Crystal & Space group & Theory & Calculated minimum direct band gap [eV] & Calculated Eg^SOC [eV] \\
\hline
Cs2ZnGeTe4 & I-42m & r2SCAN+rVV10 & 1.34 & 0.61 \\